| crystal | symmetry | theory | result |
|---|---|---|---|
| In3BiS4 | Cc | r2SCAN+rVV10 | shear elastic modulus 16 GPa; Young modulus 42 GPa |
| Zr3GeC | Cmcm | DFT-r2SCAN | elongation of the Wulff polyhedron 1.06; Wulff shape flatness 1.17; Wulff area ratio A_{hkl}/A_total for the dominant form 39 %; ⟨γ⟩_Wulff 1.921 J/m²; energy of formation for a particle 5 nanometres in size -0.635 eV atom⁻¹; sphericity of the equilibrium crystal shape 0.93 |
| Pb2Ti6O | P-3m1 | DFT-r2SCAN | theoretical E_gap 0.00 eV |
| TcW8Al7O32 | Cm | r2SCANh | volume per atom 10.0 Å3/atom |
| Fe2Mn3Si3 (0001) | P63/mcm | RPBE | ΔE_ads of undissociated H2O at the RPBE level -0.53 eV |
| PdZr2Ge | P21/m | r2SCAN+rVV10 | net spin moment 0.00 μB per atom |
| scrutinyite (PbO2) | - | r2SCANh | net spin moment 0.00 μB per atom |
| ordered InAs0.75P0.25 (102) | I-42m | the study of adsorption in HSE06+D4 (starting from r2SCAN+rVV10's structures) | E_ads(O) from HSE06+D4 0.97 eV; E_ads(S) from HSE06+D4 0.12 eV; difference in adsorption energies ΔE_ads(O) − ΔE_ads(S) from D4-corrected HSE06 0.854 eV |